hydroxylated α-Al2O3(0001), with 15.3 bridging OH per nm², surface O atom (bonded to 2 Al, and to Sb of the adsorbate; accepting an H bond from O; level with the adsorbate-free surface's top heavy atom) beside the adsorbed product of the step O-H* + Sb(OEt)3 → O-Sb(OEt)2* + EtOH, coverage 0.73 per nm² | r²SCAN on r²SCAN+rVV10 geometries (remark: the product may have lower forms) | ground-state Bader charge of O: -1.45 e
baddeleyite-type hafnium dioxide, copper interstitial complexed with a lutetium-on-hafnium substitution, charge +2, atom: O with 1 Cu at 1.82 Å, 2 Hf at 2.18 Å and 1 Lu at 2.30 Å, 1.8 Å from the defect | r²SCAN | ground-state Bader charge of O: -1.17 e | change in O Bader charge relative to the perfect crystal: 0.13 e
β-gallia, zinc-on-gallium substitution complexed with a titanium-on-gallium substitution, charge state 0, at the Ga site coordinated by 6 O at 1.94–2.07 Å | r²SCAN | mean QTAIM charge q(O) of 2 atoms 3.4 Å from the centre of the defect: -1.31 e | q$_{Bader}$(Ga) for one atom 4.0 Å from the defect center: 2.00 e | q$_{Bader}$(Ga) for one atom 4.5 Å from the defect center: 2.00 e | q$_{Bader}$(Ga) for one atom 4.6 Å from the defect center: 2.00 e
alpha-quartz silicon dioxide, copper interstitial complexed with a germanium-on-silicon substitution, defect charge of +1 | r²SCAN | q$_{Bader}$(O) for one atom 1.2 Å from the defect center: -1.44 e | q$_{Bader}$(O) for one atom 1.6 Å from the defect center: -1.46 e | q$_{Bader}$(O) for one atom 2.6 Å from the defect center: -1.44 e | q$_{Bader}$(Si) for one atom 2.7 Å from the defect center: 3.25 e | q$_{Bader}$(Si) for one atom 2.9 Å from the defect center: 3.25 e | q$_{Bader}$(O) for one atom 2.9 Å from the defect center: -1.43 e
OH-terminated m-ZrO$_2$(-111) (4.5 bridging OH nm⁻²), surface O atom (bonded to H and Zr; accepting an H bond from O; 0.8 Å above the adsorbate-free surface's top heavy atom) beside intact adsorbed BuOH, θ = 0.75 nm⁻² | r²SCAN on r²SCAN+rVV10 geometries (remark: a bond of the surface opens) | ground-state Bader charge of O: -1.29 e | QTAIM charge of O in the presence of the core hole, including the hole's charge: -0.87 e
HfZrO$_4$ (hafnium zirconate) (#7), tantalum-on-hafnium substitution complexed with a lanthanum-on-hafnium substitution, polar orthorhombic phase, Hf and Zr in alternate (001) planes, charge 0, atom: O with 1 Ta at 1.88 Å, 1 Zr at 2.22 Å and 1 La at 2.43 Å, 1.9 Å from the defect | r²SCAN | ground-state Bader charge of O: -1.23 e | change in O Bader charge relative to the perfect crystal: 0.09 e